Formula	Space group	Case	Method	Remark	Result
NSe2O	P-1, No. 2	P = 1 GPa	r2SCAN+D3(BJ)	-	longest center-to-vertex distance in the N coordination polyhedron 1.816 angstrom; ΔV/V0 -5.747 %
Ag7Al	Fm-3m	-	vdW-DF3-opt1	-	computed band gap Eg 0.00 eV
Bi2MgTe4	R-3m, No. 166	-	r2SCAN+rVV10+SOC	doubtful: the gap is so narrow that the bands may be crossed or inverted	computed band gap Eg 0.08 eV
AlAg4	C2/m, No. 12	in the Ag4In lattice	DFT-LDA	-	computed band gap Eg 0.00 eV